Computed values

Task: estimate the r²SCAN result for Hf1 Ni2 Ta3 (Fmm2).
Answer: bandwidth of hyperbolic dispersion 0.00 eV and mean imaginary part of the interband dielectric function from 800 to 2500 nm 53

Task: estimate the r²SCAN result for MgZr6Zn (P4/mmm).
Answer: average Bader charge of Mg 1.42 e, average Bader charge of Zr -0.01 e and average Bader charge of Zn -1.35 e

Task: estimate the r²SCAN result for Co3 Cr1 Ta2 (R-3m).
Answer: computed energy gap 0.00 eV

Q: What does r²SCAN give for Cr3 S8 Ta1 (R-3m)?
A: The density of states at the Fermi energy including spin-orbit interaction is 0.54 per eV per atom and the cohesive energy including spin-orbit coupling is 4.34 eV per atom.

Task: estimate the r2SCAN+rVV10 result for F3 In1 Sn1 (Cmcm).
Answer: electron effective mass 0.58 m0

Q: What does r²SCAN give for Ti3Nb2Rh (Cmmm)?
A: The single-crystal elastic constant C44 is 55.1 GPa, the single-crystal elastic constant C55 is 49.6 GPa and the single-crystal elastic constant C66 is 54.1 GPa.

Task: estimate the r²SCAN result for Ag2 Pd9 Sn1 (P4/mmm).
Answer: density of states at the Fermi energy including spin-orbit interaction 0.83 per eV per atom

Task: estimate the r²SCAN result for Al2 As2 Ga2 O9 (Pbam).
Answer: single-crystal elastic constant C44 85.8 GPa, single-crystal elastic constant C55 71.8 GPa and single-crystal elastic constant C66 85.5 GPa

Task: estimate the r²SCAN result for Sb1 Ta2 V1 (Ama2).
Answer: ω_p 2.09 eV, √⟨v_F²⟩ 2.85 ×10⁵ m/s, interconnect figure of merit ρλ 34.3 ×10⁻¹⁶ Ω m², minimum plasma energy ħω_p 2.05 eV, highest plasma frequency ω_p in any direction 2.13 eV and ρλ product along the best axis 33.1 ×10⁻¹⁶ Ω m²

Q: What does r²SCAN give for La3 Rh1 Zn1 (C2/m)?
A: The first-neighbor distance r(Zn–Zn) is 2.53 Å and the La–Rh nearest-neighbor distance is 2.73 Å.

Task: estimate the r²SCAN result for Li1 Sn1 (P2/m).
Answer: N_5s(E_F) of Sn in states/(eV·Sn atom) 0.073 and N_5p(E_F) of Sn in states/(eV·Sn atom) 0.41

Q: What does r2SCAN+U+rVV10 give for LiTi2I6 (P-1)?
A: The principal component of the electric field gradient at the lithium site is 0.044 ×10²¹ V/m², the η_Q(Li) is 0.75, the magnitude of C_Q(Li) is 0.042 MHz and the Li NQR frequency ν_NQR (highest line) is 0.023 MHz.

Q: What does r²SCAN give for Ca3 Pd4 Zn4 (Immm)?
A: The occupation n_4d per Pd atom is 9.7, the Pd 4d-band center vs. E_F (occupied states) is -3.02 eV, the occupation n_3d per Zn atom is 10 and the Zn 3d-band center vs. E_F (occupied states) is -7.37 eV.

Task: estimate the r²SCAN result for Ir1 Pt3 Sn4 (P2/m).
Answer: N_5d(E_F) of Ir in states/(eV·Ir atom) 0.41, N_5d(E_F) of Pt in states/(eV·Pt atom) 0.24, N_5s(E_F) of Sn in states/(eV·Sn atom) 0.063 and N_5p(E_F) of Sn in states/(eV·Sn atom) 0.38

Task: estimate the r²SCAN result for F10 K5 Li2 Nd1 (Pnma).
Answer: average Bader charge of K 0.88 e, average Bader charge of Li 0.90 e, average Bader charge of Nd 2.39 e and average Bader charge of F -0.86 e

Q: What does r²SCAN give for B10 Ca2 Ni1 (Pbam)?
A: The interband imaginary permittivity ε″ at 0.5 eV is 5.6, the interband imaginary permittivity ε″ at 0.75 eV is 2.7, the interband imaginary permittivity ε″ at 1 eV is 2.8, the interband imaginary permittivity ε″ at 1.25 eV is 5.5, the interband imaginary permittivity ε″ at 1.5 eV is 13 and the interband imaginary permittivity ε″ at 2 eV is 18.

Task: estimate the r2SCAN with spin–orbit coupling result for C8H14Cl2N2O2Pd (P-1).
Answer: VB spin splitting 0.00 meV, linear-in-k valence-band spin-splitting parameter 0.00 eV Å, energy separation of the spin-split conduction bands 0.00 meV and conduction-band spin-splitting coefficient α 0.00 eV Å

Task: estimate the r2SCAN+U result for La4Ni3O10 (Cmce).
Answer: density ρ 7.09 g/cc
In the lab, La4Ni3O10 (Fmmm) shows a density of 7.16 g/cm³ (powder, 298 K, from literature cell parameters, X-ray density).

Task: estimate the HSE06 result for Bi2 Pb1 Rb2 Sn1 (P3m1).
Answer: computed minimum direct band gap 0.37 eV and computed energy gap including spin-orbit interaction 0.00 eV

Q: What does r²SCAN give for Cu6ZnAl2 (C2/c)?
A: The volume per atom is 12.3 Å³/atom.

Q: What does r²SCAN give for Sr3Pd4Al2 (C2/m) (remark: metallic, and in good metals electrons carry most of the heat)?
A: The K/G is 2.49, the speed of longitudinal sound waves is 3.97 km s⁻¹, the transverse elastic wave velocity v_t is 2.03 km s⁻¹, the mean acoustic wave velocity is 2.28 km s⁻¹, the Debye temperature θ_D is 236 K and the κ_L,min is 0.54 W/mK.

Task: estimate the r2SCAN+rVV10 result for Bi3 S6 Sb1 (P21/m).
Answer: single-crystal elastic constant C11 57.5 GPa, single-crystal elastic constant C12 23.7 GPa, single-crystal elastic constant C13 21.5 GPa, single-crystal elastic constant C22 89.3 GPa, single-crystal elastic constant C23 18.5 GPa and single-crystal elastic constant C33 42.8 GPa

Q: What does r²SCAN give for Rb2Ir3NbO12 (C2)?
A: The computed energy gap including spin-orbit interaction is 0.00 eV.

Task: estimate the r2SCAN+U result for Nb1 Ni1 O4 (C2/m).
Answer: Nb–O nearest-neighbor distance 1.80 Å and Ni–O nearest-neighbor distance 1.85 Å